Simulation summary

At the r²SCAN level, Ni$_{2}$Ru (C2/m, No. 12) shows a Ru local moment of 0.19 μ_B.

According to r2SCAN+U, Rb2PuF7 (C2/c) has a Pu local moment of 2.74 μ_B.